Ca3Al2As4 (#15), O incorporated on the As sublattice, Wyckoff site 8f, x = 0.15, y = 0.09, z = 0.94, optimal growth conditions for forming this defect by r²SCAN with HSE06 band edges (remark: further charges may be stable) -> defect formation energy E^f for a mid-gap Fermi level 1.63 eV
BaLaAuTeSe2 (#63), Zr incorporated on the La sublattice, under the most favorable growth conditions for the defect by r²SCAN+rVV10 with HSE06 band edges (remark: further charges may be stable) -> defect formation energy E^f for a mid-gap Fermi level 1.10 eV
Ba2SeS (#166), Se monovacancy, under the most favorable growth conditions for the defect by r²SCAN+rVV10 with HSE06 band edges (remark: further charges may be stable) -> defect formation energy E^f for a mid-gap Fermi level -1.26 eV
olivine-type Mg2SiS4, Si on the Mg site, 4a (0, 0, 0), allowed μi giving the lowest defect ΔHf by r²SCAN with HSE06 band edges -> defect formation energy E^f for a mid-gap Fermi level 1.84 eV